Simulation summary

a rutile titanium dioxide(110) slab (P42/mnm, no. 136) (on: cation) was studied in DFT-r2SCAN, where its E_ads(NH3) on a metal or metalloid ion equals -1.31 eV.

a B-tantalum pentoxide(100) slab (on: cation) was studied in DFT-r2SCAN, where its E_ads(NH3) on a metal or metalloid ion equals -1.32 eV.

The (101) surface of HgMoO4 (P-1) was studied in r²SCAN+U, where its E_ads(NH3) on a metal or metalloid ion equals -0.79 eV.

Within DFT-r2SCAN, the (100) surface of YSb5O14 (P21) (on: cation) is found to have an E_ads(NH3) on a metal or metalloid ion of -1.27 eV.

a dolomite-type CaSn(BO3)2(10-14) slab (on: cation) was studied in DFT-r2SCAN, where its E_ads(NH3) on a metal or metalloid ion equals -1.52 eV.